Computed values

Calculations on AuInSe$_{4}$ [C2/m, no. 12] with DFT-LDA (remark: doubtful: it includes the strain energy of another functional's geometry) yield a formation energy of -0.18 eV/atom.
Calculations on Ca3Mg3La4 [P2/m] with PET-MAD-S 1.6 (machine-learned potential) (remark: doubtful) yield a formation energy of -0.04 eV/atom.